First-principles data

KMnF4 [C2/c] (element: K) was studied in r2SCAN, where its calculated band gap after complete K removal equals 1.27 eV.